Calculated properties

With DFT (r2SCAN), we obtain for K3GeClF6 (P4/mbm) a density of 2.93 g/cc, a signed distance to the hull of all other phases (positive above) of 23 meV per atom and a cohesive energy of 4.02 eV atom⁻¹.
Calculations on Bi2BaSb (P4/mmm, no. 123) with DFT (r2SCAN) yield a solar absorptance αs (flat surface) of 24 %, a plasmonic quality factor −ε1/ε2 at 633 nm of 1.32, a reflectivity at 633 nm of 77 % and a light transmittance τv of a layer of thickness 10 nm under daylight illumination of 30 %.
Calculations on ZnCuCl3 (R-3c, no. 167) with hybrid DFT (HSE06) yield a calculated minimum vertical gap between the valence and conduction bands of 2.72 eV.
With DFT (r2SCAN), we obtain for ZnOsSc2 (Fm-3m, no. 225) a calculated E_gap of 0.00 eV.